Computed values

When Ba4PbO5 [I4/m] is calculated with B3LYP+SOC, the calculated band-gap energy is 3.30 eV.

When NbAu5 [Cmmm] is calculated with r²SCAN, the a-axis lattice constant is 4.393 Å, the b is 11.98 Å, the length of lattice vector c is 4.023 Å, the crystal density is 16.90 g/cm^3, the mean distance to the closest neighbouring atom is 2.808 Å and the shortest Nb–X distance (X in the first shell) is 2.808 Å.

We ran PBEsol on TiV3In2Ge2 [P3m1] and found that its formation energy is 0.07 eV per atom.

When Mg7S2Te5 [R3m] is calculated with r²SCAN, the formation energy is -1.17 eV per atom.

We ran PBEsol on MgCd3S3Se [Pmmm] (-0.75% biaxial strain in the (100) plane) and found that its cell volume per atom is 19.7 Å³ per atom.

We ran PET-OMAD-S (machine-learned potential) on BaRhIrSn2 [I-4m2] (+2.4% biaxial strain in the (100) plane, other dimensions held) and found that its strain energy per atom is 12.78 meV/atom and its mean in-plane normal stress in the tension-positive convention is 3.401 GPa.

We ran PBEsol on Fe5Pt2PdNi2 [P4/mmm] ((100) in-plane biaxial strain of -2.4%) and found that its cell volume per atom is 12.0 Å³ per atom.

When CO2-III [Cmce] ((010) in-plane biaxial strain of +2.25%) is calculated with TASK, the calculated band-gap energy is 9.25 eV.

When SnTi2SSe5 [P3m1] is calculated with r²SCAN (remark: doubtful: the gap is so narrow that the bands may be crossed or inverted), the calculated band-gap energy is 0.05 eV.

When C6H9N3S2 [P21] is calculated with rVV10, the a-axis lattice constant is 6.061 Å, the b is 7.406 Å, the length of lattice vector c is 10.30 Å, the crystal density is 1.346 g/cm^3, the mean distance to the closest neighbouring atom is 1.186 Å and the interaxial angle β in the conventional cell is 92.09 degrees.

When C8H10Sb2 [P21/c] is calculated with r2SCAN+D3(BJ), the lowest zone-centre optic mode frequency (negative when imaginary) is 48.50 1/cm.

We ran PET-MAD-S 1.6 (machine-learned potential) on In7AlP8 [Pmm2] and found that its formation energy is 0.03 eV per atom.

When Ru2AgSn4 [R-3m] is calculated with PBEsol, the electronic DOS in a window of about ±0.2 eV centered on the Fermi energy is 0.584 states/eV per atom.

We ran r²SCAN on Ga4NAs2P [R3m] (at 5 GPa) and found that its a-axis lattice constant is 3.719 Å, its length of lattice vector c is 36.58 Å, its crystal density is 5.387 g/cm^3, its mean distance to the closest neighbouring atom is 2.211 Å, its shortest As–X distance (X in the first shell) is 2.336 Å and its maximum first-shell As–neighbour separation r_max is 2.401 Å.

When Hf2AgAs4 [P-4m2] is calculated with HSE06, the electronic DOS in a window of about ±0.2 eV centered on the Fermi energy is 0.129 states/eV per atom.

When chalcopyrite CuAlSe2 (ε_biax = +3% in the (100) plane, all other strains zero) is calculated with GLLB-SC, the calculated band-gap energy is 2.28 eV. Measurements on unstrained CuAlSe2 (chalcopyrite, I-42d) find a band gap of 2.67 eV.

We ran r²SCAN on Sc2GeSe4 [P-1] and found that its calculated band-gap energy is 0.57 eV.

When Hg5Cd2Te7 [R-3m] is calculated with PBEsol, the cell volume per atom is 27.1 Å³ per atom.

We ran CHGNet 0.3.0 (machine-learned potential) on PdGe2 [Cmce] (+3% axial strain in the [001] direction) and found that its cell volume per atom is 17.7 Å³ per atom.

We ran PET-MAD-S 1.6 (machine-learned potential) on FrCs2Ag3Sb2 [R-3m] and found that its formation energy is -0.42 eV per atom.

When Y5S6 [C2/m] (applied [010]–[001] shear of +3.38%) is calculated with AM05, the electronic DOS in a window of about ±0.4 eV centered on the Fermi energy is 0.356 states/eV per atom.

When LuCr2Ga2 [I4/mmm] is calculated with r²SCAN, the electronic DOS in a window of about ±0.2 eV centered on the Fermi energy is 0.493 states/eV per atom and the maximum local spin moment is 3.192 μB.

We ran PBEsol on BiGaO3 [R-3c] and found that its cell volume per atom is 11.6 Å³ per atom.

When CuAgGeS3 [Cm] (-1.5% biaxial strain in the (001) plane) is calculated with HSE06, the calculated band-gap energy is 0.75 eV.

When InGeS3 [C2/m] is calculated with r2SCAN+D3(BJ), the me* is 0.32 m₀.

When Ga4As3Sb [P-4m2] is calculated with PBEsol, the single-crystal elastic constant C44 is 46.43 GPa, the Poisson's ratio (Voigt–Reuss–Hill average) is 0.258, the empirical-model Hv is 5.567 GPa, the polycrystalline longitudinal elastic wave velocity vl is 4.604 km/s, the vt (polycrystal) is 2.629 km/s and the elastic-constant Debye temperature TD is 300.1 K.

When HfVSb [I4/mmm] ((110) in-plane biaxial strain of +1%) is calculated with revTPSS, the calculated band-gap energy is 0.00 eV.

We ran PET-MAD-S 1.6 (machine-learned potential) on Sc2SnN [P63/mmc] and found that its arithmetic mean of the Voigt and Reuss shear moduli is 82.32 GPa, its Young's modulus (Voigt–Reuss–Hill average) is 196.9 GPa, its single-crystal elastic constant C11 is 212.6 GPa, its single-crystal elastic constant C12 is 58.08 GPa, its single-crystal elastic constant C13 is 49.02 GPa and its single-crystal elastic constant C33 is 235.4 GPa.

When SnGa2GeP4 [Fmm2] (on the lattice of SnIn2GeP4) is calculated with HSE06, the electronic DOS in a window of about ±0.2 eV centered on the Fermi energy is 0.216 states/eV per atom.

We ran MACE-MPA-0 (machine-learned potential) on FeIr2Al4 [I4/mmm] (on the lattice of FeCo2Al4) and found that its arithmetic mean of the Voigt and Reuss shear moduli is 144.4 GPa, its Young's modulus (Voigt–Reuss–Hill average) is 376.0 GPa, its single-crystal elastic constant C11 is 465.2 GPa, its single-crystal elastic constant C12 is 240.4 GPa, its single-crystal elastic constant C13 is 229.1 GPa and its single-crystal elastic constant C33 is 526.0 GPa.

When ScVIr6 [P4/mmm] (applied [100]–[001] shear of +2.25%) is calculated with SCAN+rVV10, the calculated band-gap energy is 0.00 eV.

We ran PBEsol on KIrS2 [R-3m] (remark: without LO-TO splitting) and found that its top zone-centre optical mode is 344 1/cm.